Simulation summary

Compound & Space group & Method & Result \\
\hline
Ge$_{2}$S$_{3}$Se & P3m1 & PBE+D3(BJ) & formation energy -0.3 eV/atom \\
Li$_{4}$PCl & R$\bar{3}$m & HSE06@PBE & calculated E$_{g}$^dir 1.476 eV \\